{"formula": "parallel GaSe homobilayer undergoing a sliding-induced stacking transition from AbbA BccB to AbbA CaaC", "case": "at +4% biaxial strain, sites lettered from the bottom, anions in capitals", "xc": "r2SCAN+rVV10", "remark": "not checked against measurements", "in-plane lattice parameter a constrained to the monolayer value with the stated strain applied [Å]": 3.901, "change in the electrostatic potential jump, upper minus lower vacuum [mV]": 18.3, "half the magnitude of the change in 2D out-of-plane polarization on switching [pC/m]": 0.081, "layer-layer binding energy [meV Å⁻²]": 14.54, "sliding barrier ΔE [meV per unit cell]": 17.70, "sliding barrier per area ΔE/A [meV Å⁻²]": 1.343}
{"formula": "interstitial H near the interface of nitrided SiO2 on Si(110)", "case": "9.4 Å into the Si from interface 1, bonded to 2 Si at charge +1, bonded to 1 Si at charge -1", "xc": "HSE06", "remark": "one site in one model; its depth differs with its charge; this method missed its lab check", "effective U for charge state 0 [eV]": -0.23}
{"formula": "CH3OH* on Si-terminated HfSi(210) (cell axes b < c < a)", "xc": "r2SCAN+rVV10//rev-vdW-DF2", "remark": "the same calculation in rev-vdW-DF2 missed its lab check", "adsorption energy E_ads (negative = bound) [eV]": -1.28, "energy of formation from CH4(g), H2O(g) and H2(g) [eV]": 0.00}
{"formula": "SiC", "sg": "F-43m, No. 216", "case": "substitutional Al on the Si site at the C-core 30° Shockley partial, Burgers vector 1/6⟨112⟩, line along ⟨110⟩, glide plane (111), core structure: glide set, with its core atoms paired along the line, one defect per 12.3 Å of line", "xc": "r²SCAN", "remark": "this method missed its lab check in Si", "dislocation binding energy of the defect with charge -1, positive if attractive [eV]": 0.41}
{"formula": "cubic Y2O3", "sg": "Ia-3, No. 206", "case": "chlorine on the oxygen site (Cl_{O}), charge -1, spin 1, about C1 symmetry, nucleus: Y with 6 O at 2.27 to 2.33 Å, 3.62 Å from the atom with the most spin", "xc": "HSE06", "Voronoi spin population of the atom [electrons]": 0.111, "PAW-sphere s spin population of the atom [electrons]": 0.006, "p-orbital spin population in the atom's PAW sphere [electrons]": 0.012, "d-projected spin magnetization within the atom's PAW sphere [electrons]": 0.059, "atomic f spin population ρ_f (PAW sphere) [electrons]": 0.003}
{"formula": "bare (110)-oriented NiAl surface", "case": "ordered monolayer of the phosphonic acid C12H27O3P (R-PO(OH)2 → RPO3* + H2, R = dodecyl), 4.33 molecules per nm², 1 per cell", "xc": "rev-vdW-DF2", "remark": "this kind of calculation missed its lab check", "height of the monolayer's topmost atom above that of the uncoated surface, excluding hydrogen atoms [Å]": 14.4}
{"formula": "second saddle point on the pathway for aqueous-phase Si–N cleavage by HF in a Si(OH)3–NH2 cluster representing silicon nitride", "case": "2 further explicit waters, etchant at 1 mol/L, associative path; at this point: Si-N breaks", "xc": "B3LYP-D4/C-PCM", "Si–N(leaving group) distance [Å]": 2.429, "imaginary frequency (absolute value) [cm⁻¹]": 142}
{"formula": "polar orthorhombic HfO2 (space group Pca2_1) with 12.5% of the cations replaced by V and 6.25% of the anions replaced by N", "case": "stress-free, one quasi-random Hf28V4O60N4 cell, single domain, axis 1 the long one and 3 along the polarization as counted from fluorite", "xc": "r2SCAN+rVV10", "clamped-ion piezoelectric coefficient e33 [C m⁻²]": 0.51, "e33, ionic part [C m⁻²]": -2.50, "unrelaxed-ion elastic constant C33 [GPa]": 456}